Compound & Space group & System & Theory & Remark & Result \\
\hline
hexagonal tantalum mononitride & P-6m2 & cleavage fracture on a (10-10) plane decorated with Cl_N substitutional defects, WC-type structure, 2.95 Cl per nm² or 1 per 4 primitive surface cells, neutral cell, cleaved between planes 1.70 Å apart, N-terminated on one side and Ta-terminated on the other & r2SCAN & r2SCAN probably overstates the clean faces' magnetism & traction at a rigid opening displacement of 0.25 Å 41.3 GPa; traction at a rigid opening displacement of 0.45 Å 50.3 GPa; traction at a rigid opening displacement of 0.65 Å 46.8 GPa; traction at a rigid opening displacement of 0.9 Å 33.4 GPa; traction at a rigid opening displacement of 1.4 Å 3.70 GPa; traction at a rigid opening displacement of 2.2 Å 0.32 GPa \\
tetragonal niobium arsenide & I41md & cleavage fracture on (001) planes, NbAs prototype, cleavage through the 1.97 Å interlayer gap, complementary Nb and As terminations & r2SCAN & r2SCAN probably overstates the clean faces' magnetism & traction at a rigid opening displacement of 0.15 Å 14.7 GPa; traction at a rigid opening displacement of 0.3 Å 23.7 GPa; traction at a rigid opening displacement of 0.45 Å 28.2 GPa; traction at a rigid opening displacement of 0.6 Å 29.2 GPa; traction at a rigid opening displacement of 0.8 Å 27.5 GPa; traction at a rigid opening displacement of 1.05 Å 21.9 GPa \\
tetragonal zirconium trialuminide & I4/mmm & cleavage fracture on (101) planes, D0₂₃ type, interlayer spacing at the cut 0.49 Å, both fracture surfaces ending in Al & r2SCAN & - & traction at a rigid opening displacement of 0.15 Å 11.4 GPa; traction at a rigid opening displacement of 0.3 Å 18.9 GPa; traction at a rigid opening displacement of 0.45 Å 23.1 GPa; traction at a rigid opening displacement of 0.6 Å 24.9 GPa; traction at a rigid opening displacement of 0.67 Å 25.1 GPa; traction at a rigid opening displacement of 0.8 Å 24.5 GPa \\
cubic Cu3Pt & Pm-3m & cleavage fracture on (111) planes, AuCu₃-type structure, d = 2.13 Å at the cleavage plane, both halves Cu+Pt-terminated & r2SCAN & - & traction at a rigid opening displacement of 1.4 Å 10.7 GPa; traction at a rigid opening displacement of 1.9 Å 5.60 GPa; traction at a rigid opening displacement of 2.6 Å 2.12 GPa; traction at a rigid opening displacement of 3.6 Å 0.51 GPa \\